DFT results

With DFT-HSE06, we obtain for PbSc$_{2}$Se$_{4}$ (space group Pnma) a calculated smallest direct gap of 2.20 eV and a calculated band gap in the presence of spin-orbit coupling of 1.74 eV.
With HSEsol, we obtain for In$_{3}$AsTe$_{3}$ (space group Cm) a calculated energy gap of 0.43 eV.
With r²SCAN+rVV10, we obtain for a (11$\bar{2}$0)-oriented surface of Pr$_{3}$NbO$_{4}$Br$_{6}$ (space group P6$_{3}$/m) (remark: 4f levels left out) a depth of the valence band maximum below the vacuum level in semilocal DFT of 8.02 eV and an electron affinity at the semilocal level of 5.27 eV.
With DFT-HSE06, we obtain for SrGa$_{2}$O$_{4}$ (space group Ama2) a magnetic moment of 0.00 μB/atom.